Simulation summary

compound  symmetry  case  theory  result
Zn6Sr5Ba  Cmmm, No. 65  -  r²SCAN  unscreened intraband plasma energy 4.09 eV; lowest bare plasma energy over all polarisations 4.00 eV; lowest plasmon frequency 9.26 eV; plasmonic FOM (−Re ε/Im ε) at 633 nm 0.62; solar absorptance of an opaque sample 32 %; luminous transmittance of a 10 nm thick film 39 %
HfCuKSe2S  Cmcm, No. 63  -  r²SCAN shifted to the HSE06 gap  refractive index n (λ → ∞) 2.71; high-frequency dielectric constant 7.34; index of refraction at 589 nm 3.01; Δn (long-wavelength limit) 0.439; birefringence at 589 nm 0.473; direct absorption onset at α = 1 μm⁻¹ 1.41 eV
Rh3SmSi2  P6/mmm, No. 191  -  r²SCAN  reflectance at 450 nm 40 %; reflectance at 550 nm 65 %; reflectance at 633 nm 62 %; reflectance at 650 nm 62 %
Pt2MgCaSi2  P-3m1, No. 164  -  r²SCAN  ρ × λ (worst axis) 43.2 ×10⁻¹⁶ Ω m²
Li3LuBr6  C2/c  -  HSE  computed band-gap energy 5.66 eV
AgLaGe2S6  C2/c, No. 15  -  r²SCAN  EFG V_zz (Ag) -17.1 ×10²¹ V/m²; asymmetry parameter η of the Ag EFG tensor 0.08; EFG V_zz (La) -8.95 ×10²¹ V/m²; asymmetry parameter η of the La EFG tensor 0.53; magnitude of C_Q(La) 44.6 MHz; La NQR frequency ν_NQR (highest line) 9.27 MHz
SnSc2Ag3Se6  C2/m, No. 12  119Sn Mössbauer effect  r²SCAN  isomer shift (IS) at the Sn site relative to CaSnO3 or SnO2 2.86 mm/s; quadrupole splitting (QS) at the Sn site 0.03 mm/s; EFG V_zz (Sn) -0.35 ×10²¹ V/m²; asymmetry parameter η of the Sn EFG tensor 0.82
Cs2H2SiP4O14  P-1  -  r²SCAN  energy above the hull (EAH) 0.0 meV per atom; crystal binding energy relative to isolated atoms 5.10 eV/atom; density ρ 3.18 g/cm³
Si2O3Cl2  R-3, No. 148  -  r²SCAN+rVV10  DOS effective mass m_d* of the conduction band 0.60 mₑ; electron effective density of states (Nc) at 300 K 1.2e+19 cm^-3; splitting between the lowest and second-lowest conduction bands 1.31 eV; hole effective mass 7.2 mₑ; valence-band density-of-states effective mass 7.8 mₑ; valence-band effective DOS at 300 K 5.5e+20 cm^-3
CuGdSrTe2Se  Cmcm, No. 63  -  r²SCAN+rVV10  magnitude of C_Q(Gd) 79.9 MHz; Gd NQR frequency ν_NQR (highest line) 40.9 MHz; EFG V_zz (Cu) -0.42 ×10²¹ V/m²; asymmetry parameter η of the Cu EFG tensor 0.67; magnitude of C_Q(Cu) 2.23 MHz; Cu NQR frequency ν_NQR (highest line) 1.20 MHz
Fe4PaP12  Im-3, No. 204  -  r²SCAN  absolute value of the spin moment μ_S at the Pa site (SOC included) 0.71 Bohr magnetons; total spin mag. moment incl. SO coupling 0.95 μB per formula unit
GaPdTa  I4mm, No. 107  -  r²SCAN  CIELAB lightness L* 77; a* (CIELAB colour) -2; b* value 3; C* (CIELAB color) 3
Sm2PuN4  Pbam  -  r²SCAN  DOS effective mass m_d* of the conduction band 5.6 mₑ; electron effective density of states (Nc) at 300 K 3.3e+20 cm^-3; energy difference from the first conduction band to the next with the same spin 0.00 eV; hole effective mass 6.6 mₑ; valence-band density-of-states effective mass 13 mₑ; valence-band effective DOS at 300 K 1.1e+21 cm^-3
InAu6Ca5  Immm, No. 71  -  r²SCAN  ρ × λ (worst axis) 21.3 ×10⁻¹⁶ Ω m²
AgPd2Mg3Y2Gd  Amm2, No. 38  -  r²SCAN  nearest-neighbour bond length d(Mg–Ag) 2.76 Å; nearest-neighbour bond length d(Mg–Pd) 2.88 Å; nearest-neighbour bond length d(Gd–Pd) 3.04 Å; nearest-neighbour bond length d(Y–Pd) 3.04 Å
Ru4Mn2BaO11  C2/c, No. 15  -  r²SCAN+U  modulus of rigidity 67.6 GPa; Young modulus 178 GPa; Poisson coefficient 0.32; density ρ 6.64 g/cm³; hydrostatic bulk modulus 159 GPa; Ranganathan–Ostoja-Starzewski anisotropy index 0.13
AlMnTa6  Pm-3, No. 200  -  r²SCAN  number of electrons in occupied 5d states per Ta atom 4.1; occupied Ta 5d band centre relative to E_F -2.07 eV; number of electrons in occupied 3d states per Mn atom 5.6; occupied Mn 3d band centre relative to E_F -2.52 eV; number of electrons in occupied 3p states per Al atom 2.4; occupied Al 3p band centre relative to E_F -3.05 eV
NiGeP  Pmn21  -  r²SCAN  Ni 3d partial density of states at the Fermi level per eV per Ni atom 0.16; Ge 4s partial density of states at the Fermi level per eV per Ge atom 0.017; Ge 4p partial density of states at the Fermi level per eV per Ge atom 0.11; P 3p partial density of states at the Fermi level per eV per P atom 0.14
ZnPt2PdSc4  R-3m, No. 166  -  r²SCAN  EFG V_zz (Pd) -0.23 ×10²¹ V/m²; asymmetry parameter η of the Pd EFG tensor 0.00; magnitude of C_Q(Pd) 3.73 MHz; Pd NQR frequency ν_NQR (highest line) 1.12 MHz; EFG V_zz (Zn) -0.22 ×10²¹ V/m²; asymmetry parameter η of the Zn EFG tensor 0.00
Ca2InMoO6  P21/c  -  r²SCAN+U shifted to the HSE06 gap  refractive index n (λ → ∞) 2.17; high-frequency dielectric constant 4.71; index of refraction at 589 nm 2.33; Δn (long-wavelength limit) 0.083; birefringence at 589 nm 0.161; direct absorption onset at α = 1 μm⁻¹ 2.01 eV
ordered Sr2NBr0.2Cl0.8  R-3m, No. 166  -  r²SCAN+SOC  bandgap (r2SCAN, SOC included) 2.21 eV
GaCoEr  Pnma, No. 62  -  r²SCAN  number of electrons in occupied 4p states per Ga atom 2.5; occupied Ga 4p band centre relative to E_F -2.48 eV
Pd2PtAu6  C2/m  -  r²SCAN  imaginary dielectric function ε_2 (interband only) at 3 eV 9.3; imaginary dielectric function ε_2 (interband only) at 5 eV 5.6
In4HgI2Cl2  C2/m, No. 12  -  r²SCAN+rVV10 shifted to the HSE06 gap  refractive index n (λ → ∞) 3.21; high-frequency dielectric constant 10.3; index of refraction at 589 nm 3.38; Δn (long-wavelength limit) 0.832; birefringence at 589 nm 1.105; direct absorption onset at α = 1 μm⁻¹ 0.92 eV
Cu2NiSr  R3m, No. 160  -  r²SCAN  E_f -0.04 eV/atom
Be2Na2Si3O9  Pnma, No. 62  -  r²SCAN  modulus of rigidity 48.8 GPa; Young modulus 120 GPa; Poisson coefficient 0.23; density ρ 2.57 g/cm³; hydrostatic bulk modulus 72.6 GPa; Ranganathan–Ostoja-Starzewski anisotropy index 0.56
La2Ni5Pt5  Pmmm  -  r²SCAN  ⟨V_Bader⟩(La) 19.7 Å3; ⟨V_Bader⟩(Ni) 11.8 Å3; ⟨V_Bader⟩(Pt) 19.5 Å3
Pt2CoZr5  Pbam, No. 55  -  r²SCAN  D(E_F) 0.85 per eV per atom
C12H16CdN2O8  C2/m, No. 12  -  r²SCAN+rVV10  energy offset between the first and second valence bands 0.03 eV
ZrAl2Er2Ba5O13  P63/mmc, No. 194  -  r²SCAN  number of electrons in occupied 4d states per Zr atom 1.9; zirconium 4d band centre (filled states only, valence band top at zero) -2.44 eV; number of electrons in occupied 2p states per O atom 5.2; oxygen 2p band centre (filled states only, valence band top at zero) -1.57 eV
Pt2Pu  Fd-3m, No. 227  -  r²SCAN  real part of the dielectric function at 633 nm 0.40; imaginary permittivity ε″ at 633 nm 24
Pt2MnSc  P4/mmm, No. 123  -  r²SCAN  normalized volume derivative of the magnetic moment, (V/M)(dM/dV) 0.43; hydrostatic bulk modulus 163 GPa